Calculated properties

Sr2ScNbO6 in Fm-3m, no. 225; LDA; E_form: -3.51 eV per atom
La3Rh2ZnGa2 in Cm, no. 8; GGA-PBEsol; E_form: -0.58 eV per atom
HfSn2Se6, freestanding sheet; PET-OMAD-S (machine-learned potential); E_form: -0.63 eV per atom
HgZn6Te7 in R3m, no. 160; r²SCAN; E_form: -0.50 eV per atom
Cs2AuBi in Cmcm; GGA-PBEsol; E_form: -0.42 eV per atom
Nb2Mo5 in R-3m, no. 166; PET-OMat-S (machine-learned potential); E_form: -0.08 eV per atom
C14H10Bi4 in P-1, no. 2; r²SCAN+D4 (remark: doubtful: it includes the strain energy of another functional's geometry); E_form: 0.19 eV per atom
I3F in Cmc21; LDA (remark: doubtful: it includes the strain energy of another functional's geometry); E_form: -0.80 eV per atom
PbCd2SnS4 in Pmmm; LDA (remark: doubtful: it includes the strain energy of another functional's geometry); E_form: -0.53 eV per atom
KNaCeCl6 in Cm, no. 8; r²SCAN (remark: doubtful: it includes the strain energy of another functional's geometry); E_form: -2.19 eV per atom
C12H4F4I2O2 in P-1, no. 2; r²SCAN+D3(BJ); E_form: -0.41 eV per atom
NbGeAs in P4/nmm, no. 129; HSE06; E_form: -0.58 eV per atom
cubic ZrCuF6 in Fm-3m, no. 225; r²SCAN; E_form: -3.16 eV per atom
Ru2CoAl3 in P4/mmm; LAK (remark: doubtful: it includes the strain energy of another functional's geometry); E_form: -0.63 eV per atom
Sn7C7Si2 in P3m1, no. 156; MS1 (remark: doubtful: it includes the strain energy of another functional's geometry); E_form: 1.13 eV per atom
Rb2Al2Se3S in Pm; MACE-MPA-0 (machine-learned potential); E_form: -1.18 eV per atom
Mg4La2PtAg in Amm2, no. 38; AM05; E_form: -0.42 eV per atom
V3WNi3Si5 in R3m, no. 160; r²SCAN (remark: doubtful: it includes the strain energy of another functional's geometry); E_form: -0.12 eV per atom
Zr2Se3Te in C2/m; r²SCAN+D3(BJ); E_form: -1.44 eV per atom
HfGeO4 in C2/m; SevenNet-0+D3(BJ) (machine-learned potential); E_form: -2.62 eV per atom
ZrPdAuTl in F-43m; GGA-PBEsol; E_form: -0.42 eV per atom
Lu3In5 in Cmmm; LDA (remark: doubtful: it includes the strain energy of another functional's geometry); E_form: -0.42 eV per atom
Ag6AsPS6 in R3; rSCAN; E_form: -0.17 eV per atom
Zn5CdSnO8 in Immm, no. 71; rSCAN; E_form: -1.52 eV per atom